Calculated properties

| crystal | symmetry | case | measured | method | remark | result |
|---|---|---|---|---|---|---|
| GaAl₂As₃ | Cm | indium incorporated on the aluminum sublattice, 1 of 10 replaced | - | PBE | - | calculated widest gap near the Fermi level 1.273 eV; calculated gap between filled and empty levels 1.273 eV |
| Hg₄S₂TeSe | Pm | - | - | PBEsol | - | highest zone-centre vibration of the computed cell 266.6 cm⁻¹; energy of mixing from Hg2SSe and Hg2STe in the Pmn21 structure 3.883 meV/atom |
| Ga3AsP2 | Cmc21 | (100) surface, 17.5 Å film | - | PET-OMat-S (machine-learned potential) | - | surface energy 0.62 J/m2 |
| Ca₂ScVO₆ | I4/m | - | - | PBEsol | doubtful | hole mass (harmonic mean over directions) 0.717 m_e |
| Co2PBr | P-6m2 | - | - | PBEsol | doubtful | density of states within about 0.2 eV of the Fermi level 0.483 states/eV per atom |
| ZnSiO3 | R32 | - | - | HSE06@PBE | - | calculated band gap 4.92 eV |
| Ta₂CuAl | Pmmm | - | - | PBE | - | formation energy -0.07 eV/atom |
| A-type Lu2O3 | P-3m1 | - | Lu2O3 (Ia-3): band gap = 5.5 eV | HSE06@PBE | - | calculated smallest direct gap 5.814 eV |
| InGaO₃ | R3c | silicon incorporated on the gallium sublattice, 1 of 8 replaced | - | PET-OMat-S (machine-learned potential) | - | substitution energy -1.21 eV |
| KNaBi₈O₁₂I₂ | Immm | - | - | RPBE | - | mean electron effective mass 0.31 m_e |
| PdTe2 | P-3m1 | (10-10) surface, 14.2 Å film | - | PBE | - | work function 4.78 eV |
| (100) tetragonal SrTiO₃ surface | - | 11.0-Å-thick slab | - | PBEsol | - | mean distance to the nearest neighbour 1.986 Å; distance between the film's outermost nuclei 10.27 Å; shortest distance between two atoms 1.756 Å |
| Ta2PdS6 | C2/m | neutral S vacancy (site 1 of 3), 27-atom cell | - | PBE | - | density of states within about 0.4 eV of the Fermi level 0.248 states/eV per atom |
| moganite (SiO₂) | - | (001) surface, 3.4-Å-thick slab | SiO2 (amorphous): electron affinity = 0.9 eV (300 K, approximate) | HSE06@PBE | - | electron affinity 2.99 eV |
| GaAlSe3 | Cc | (010) surface, 10.3 Å film | - | HSE06@PBE | - | ionization energy 6.55 eV |
| HfTiSe4 | C2/m | sheet, 1 layer | - | PBE+D3(BJ) | - | work function 5.23 eV |
| TiV₂NbSi₄ | Pmm2 | - | - | PBEsol | - | volume 14.1 Å³/atom |
| AgCrS₂ | R3m | neutral sulfur vacancy (6-fold site), 28-atom simulation cell, -2% equibiaxial strain parallel to (0001) | - | PBE+U | - | net spin moment of the cell 21 μB; largest spin moment on one atom 3.329 μB |
| (110) C1b MnCoSb surface | - | 10.3-Å-thick slab | - | MACE-MPA-0 (machine-learned potential) | - | surface energy 1.13 J/m2 |
| (112̄0) hexagonal-diamond Ge surface | - | hydrogen-terminated film, 16.2 Å thick | - | RPBE | - | ionization energy 4.10 eV |
| LiGaSSe | Pmn21 | - | - | PBE | - | mean electron effective mass 0.26 m_e |
| AgBP₂S₆ | C2 | sheet, 3-layer | - | HSE06@PBE | - | calculated band gap 2.17 eV |
| Al₈AsP₃Sb₄ | I4̄m2 | - | - | r2SCAN+D3(BJ) | - | calculated band gap 0.96 eV |
| (110) ReTe₂ surface | Pa3̄ | 4.6-Å-thick slab | - | PBE | - | density of states within about 0.2 eV of the Fermi level 0.796 states/eV per atom |
| (101̄1) TiO₂ surface | P3₂21 | 3.9-Å-thick slab | TiO2 (phase not stated): electron affinity = 4.1 eV | HSE06 | - | electron affinity 4.25 eV |
| (010) Cd₃SeTe₂ surface | Imm2 | 6.7-Å-thick slab | - | PBEsol | - | electron affinity 3.94 eV |
| (110) Fe₂PtNi surface | Pmmm | 8.5-Å-thick slab | - | WC | - | density of states within about 0.2 eV of the Fermi level 0.873 states/eV per atom; spin polarisation near the Fermi level -55.81 %; largest spin moment on one atom 2.853 μB |
| Hf₂NbCN₂ | Pmm2 | oxygen incorporated on the nitrogen sublattice (site 3 of 4), 12.5% O doping | - | PBEsol | doubtful: the average over energy may be far from the value at the Fermi level itself, and can even change the other way | density of states within about 0.4 eV of the Fermi level 0.303 states/eV per atom |
| ordered ZnS₀.₅Se₀.₅ | R3m | - | - | LDA | doubtful: it includes the strain energy of another functional's geometry | formation energy -0.80 eV/atom |
| NbCo2Al | P4/mmm | neutral Al-on-Co antisite, 32-atom cell, from the pure elements | - | LDA | doubtful: it includes the strain energy of another functional's geometry | formation energy 0.11 eV |
| Pd2InAs | Pmn21 | - | - | r2SCAN | doubtful: it includes the strain energy of another functional's geometry | formation energy -0.46 eV/atom |
| In₂GaNAs₂ | Imm2 | - | - | PET-OMAD-S (machine-learned potential) | without LO-TO splitting | highest zone-center phonon frequency 490 cm-1 |